Computed values

Calculations on the W2MoSi6(001) surface (space group C222) (film 13.2 angstroms in thickness) with DFT (LDA) (remark: doubtful: it includes the strain energy of another functional's geometry) yield a surface energy σ of 2.31 J/m^2.

With SevenNet-0 (machine-learned potential), we obtain for the Mg2ZnO3(010) surface (space group Immm) (film 8.5 angstroms in thickness) a surface energy σ of 0.79 J/m^2.

Calculations on the (11-20) surface of Al4P2AsSb (space group R3m) (6.1 Å film) with PBEsol+D3(BJ) (remark: doubtful: it includes the strain energy of another functional's geometry) yield a surface energy σ of 1.05 J/m^2.

Calculations on the YPtBi(110) surface (space group F-43m) (film 9.5 angstroms in thickness) with DFT-PBE yield a surface energy σ of 0.98 J/m^2.

Calculations on the ordered Zr0.5Ti0.5Si2(010) surface (space group P2_1/m) (film 7.3 angstroms in thickness) with DFT-PBEsol (remark: doubtful: it includes the strain energy of another functional's geometry) yield a surface energy σ of 1.79 J/m^2.

Calculations on the (11-20) surface of IrCo (space group R-3m) (7.8 Å film) with DFT (LDA) yield a surface energy σ of 3.27 J/m^2.

With MACE-MPA-0 (machine-learned potential), we obtain for the Fe2O3(0001) surface (space group R-3c) (film 8.8 angstroms in thickness) a surface energy σ of 0.92 J/m^2. Experiment gives Fe2O3 (haematite, R-3c) a mean surface energy of 1.357 J/m² (surface free energy in vacuo).

Calculations on the TlIn(110) surface (space group Imma) (film 11.3 angstroms in thickness) with PW91 (remark: doubtful: it includes the strain energy of another functional's geometry) yield a surface energy σ of 0.28 J/m^2.